compound & symmetry & case & method & result & measured \\
\hline
trigonal BaAgAlF6 & P312, no. 149 & at p = 6 GPa & AM05 & me* 0.59 m₀ & - \\
CdSn5O6 & - & sheet, +1.6% biaxial strain in its plane & r2SCAN & energy relative to the unstrained structure 2.993 meV per atom; average in-plane stress (tensile positive) 0.952 N/m & - \\
tetragonal BaSrZrTaO6 & P4/nmm, no. 129 & - & LDA & mean density of states in a window of roughly ±0.4 eV centred on EF 0.192 states/eV per atom & - \\
CoO & F-43m & spins parallel & rVV10 & mean density of states in a window of roughly ±0.4 eV centred on EF 1.081 states/eV per atom; spin polarization near the Fermi level -28.47 %; largest on-site spin moment 2.118 μB & CoO (rock salt, Fm-3m): ordered moment 3.7 μB (for Co) \\